Br4 Ca1 Cs2 I2 Mg1 (I4/mmm)
functional: DD-r2SCANH
calculated smallest direct gap: 6.146 eV

O8 Se2 Sn1 Tl2 (R3̄m)
functional: DD-RSH-CAM+SOC
calculated smallest direct gap: 5.314 eV